First-principles data

hybrid DFT (HSE06) run on Fe3Br8 (space group C2/m, monoclinic) finished: calculated energy gap = 2.72 eV
hybrid DFT (HSE06) run on C14H9MnO7 (space group P-1, triclinic) finished: calculated energy gap = 3.72 eV
hybrid DFT (HSE06) run on LiTl3Cl6 (space group P2_1/c, monoclinic) finished: calculated energy gap = 2.50 eV
hybrid DFT (HSE06) run on FeRh2 (space group P-3m1, trigonal) finished: calculated energy gap = 0.00 eV